Computed values

According to MACE-MPA-0 (machine-learned potential), ordered ZnS$_{0.5}$Te$_{0.5}$ (R3m) (+0.75% uniaxial strain along [0001]) has a lowest optical phonon at the zone centre (negative if imaginary) of 51.99 cm⁻¹.
According to revTPSS, the lanthanum titanium bismuth oxide La$_2$TiBiO$_6$ (P4/mmm) (remark: doubtful) has a density of states within about 0.2 eV of the Fermi level of 0.442 states/eV per atom.
At the r2SCAN level, ScAl (Fd-3m) shows a volume of 19 Å³/atom.
At the LDA level, Rb2AgSb (Cmcm) (remark: doubtful) shows a hole mass (harmonic mean over directions) of 2.107 m_e.
At the PET-OMAD-S (machine-learned potential) level, Na$_2$HCl (P4/mbm) shows a lowest optical phonon at the zone centre (negative if imaginary) of -85.70 cm⁻¹.
According to rigid-ion Morse (force field), BaSrTi2O6 (Amm2) (remark: doubtful) has a volume of 12 Å³/atom.
According to SevenNet-0 (machine-learned potential), W$_5$Mo$_2$ intermetallic (Fmmm) (+2.25% biaxial strain in the (100) plane) has an energy relative to the unstrained cell of 12.61 meV/atom and a mean in-plane stress, positive in tension of 5.423 GPa.
According to PBE0, GeSi$_2$O$_6$ (C222) (-1% uniaxial strain along [001]) has a calculated band gap of 7.4 eV.
According to r2SCANh, the potassium bismuth hafnium oxide KBiHf$_2$O$_6$ (I$\bar{4}$2m) has a calculated band gap of 3.5 eV.
According to PBE, CuAu-ordered Ga2PAs (P-4m2) (+1% biaxial strain in the (001) plane, other dimensions held) (remark: doubtful) has a static permittivity of 16.
At the PET-OMAD-S (machine-learned potential) level, ordered Ti$_{0.5}$Zr$_{0.5}$N (P$\bar{6}$m2) (remark: without LO-TO splitting) shows a top optical phonon of 671 cm-1.
At the optB88-vdW level, CaAgCoAs2 (I-4m2) (-1.5% biaxial strain in the (001) plane, other dimensions held) shows a net moment of 0.0 μB/atom.
According to PBEsol, ordered Hf$_{0.125}$Ti$_{0.875}$Si (Pmmm) (-1.6% uniaxial strain along [010]) has a density of states within about 0.4 eV of the Fermi level of 0.599 states/eV per atom, an energy relative to the unstrained cell of 1.989 meV/atom and a uniaxial stress, positive in tension of -2.688 GPa.
According to LDA, ordered Ga$_{0.5}$Al$_{0.5}$N (P3m1) (-2.25% uniaxial strain along [11-20], other dimensions held) has a mean distance to the nearest neighbour of 1.882 Å, a shortest distance from Ga to its first shell of neighbours of 1.903 Å and a longest distance from Ga to its first shell of neighbours of 1.933 Å.
According to r2SCAN, ordered Hg$_{0.5}$Zn$_{0.5}$Se (P3m1) (+1% biaxial strain in the (0001) plane) has an energy relative to the unstrained cell of 1.415 meV/atom and a mean in-plane stress, positive in tension of 0.902 GPa.
At the PBE level, Si3Sb4 (P63) shows an energy of formation of 0.4 eV/atom.
According to PW91, Zr2AuCuSi4 (P-4m2) has a density of states within about 0.2 eV of the Fermi level of 0.423 states/eV per atom.
According to PBE, ordered Hf$_{0.25}$Ti$_{0.75}$O$_2$ (P2/c) (P2/c order with 25% unlike pairs) (remark: doubtful: it includes the strain energy of another functional's geometry) has an energy of formation of -3.2 eV/atom.
According to MACE-MPA-0 (machine-learned potential), Pb3SSeTe (P3m1, no. 156) has an elastic constant C44 of 31.23 GPa, a Poisson's ratio (Hill average) of 0.284, a longitudinal speed of sound in a polycrystal of 3.044 km/s, a transverse speed of sound in a polycrystal of 1.672 km/s and an elastic Debye temperature of 176.9 K.
According to PBE+D4, the silver selenide AgSe$_3$ (P4/mmm) has a lowest optical phonon at the zone centre (negative if imaginary) of 23.68 cm⁻¹.
According to LDA, the titanium niobium carbide Ti$_3$NbC$_4$ (P$\bar{4}$3m) (+2% uniaxial strain along [110], other dimensions held) has a calculated band gap of 0.0 eV.
At the PBEsol level, HfSiC$_2$ (P3m1) (P3m1 order with 12% unlike pairs) shows a volume of 13 Å³/atom.
According to MACE-MPA-0+D3(BJ) (machine-learned potential), CaZn2P2 (P-3m1) (-1.5% biaxial strain in the (10-10) plane) (remark: without LO-TO splitting) has a top optical phonon of 310 cm-1.
At the PET-OMAD-S (machine-learned potential) level, the copper zinc lead sulfide Cu$_2$ZnPbS$_4$ (I$\bar{4}$2m) shows a shear modulus (Hill average) of 24.43 GPa, a Young's modulus (Hill average) of 65.60 GPa, an energy relative to the I-4 structure of 4.06 meV/atom, a Poisson's ratio (Hill average) of 0.343, a longitudinal speed of sound in a polycrystal of 4.329 km/s and a transverse speed of sound in a polycrystal of 2.118 km/s.